DFT results

Al in place of one Ti atom 1.0 Å below the Si-terminated C54-TiSi2(111) surface, axes a < b < c by rev-vdW-DF2 (remark: the clean surface is partly reconstructed) -> z(Al) − z(top atoms of clean surface) -0.96 Å, shift of Al from its lattice site 0.25 Å, nearest Al–Si separation 2.52 Å, nearest Al–Ti separation 2.93 Å, q_Bader(Al) 1.59 e, greatest distance moved by a host atom 0.35 Å